Computed values

Compound & Space group & Theory & Remark & Energy of formation [eV/atom] \\
\hline
orthorhombic ZrAg$_2$SrSe$_4$ & Cmm2 & r²SCAN & doubtful: it relaxed to a cell whose proportions differ from the given one's by over 8% & -1.2 \\
trigonal ScGe$_2$SbS$_5$ & P3m1 & PET-OMAD-S (machine-learned potential) & doubtful: it includes the strain energy of another functional's geometry & -0.7 \\
In4P2AsSb & R3m & GGA-PBE & - & -0.2 \\
trigonal GeSc$_4$Te$_7$ & P$\bar{3}$m1 & rev-vdW-DF2 & - & -1.0 \\
tetragonal CoRuSi$_4$ & P4/mmm & GGA-PBE & - & -0.4 \\
cubic lead zirconate & - & GGA-PBE & - & -2.4 \\
orthorhombic SnHfO$_4$ & Pnc2 & SevenNet-l3i5 (machine-learned potential) & - & -2.6 \\
trigonal PtCo$_2$Si$_6$ & P$\bar{3}$m1 & LDA & - & -0.6 \\
tetragonal Fe$_8$LaSi$_5$ & I4/mcm & GGA-PBE & - & -0.4 \\
CdZn3Se4 & P-43m & GGA-PBEsol & - & -0.6 \\
monoclinic ZnNa$_2$S$_2$ & P2$_1$/c & WC & doubtful: it includes the strain energy of another functional's geometry & -1.0 \\
orthorhombic FeVCaO$_4$ & Pnma & PBE+U & - & -2.5 \\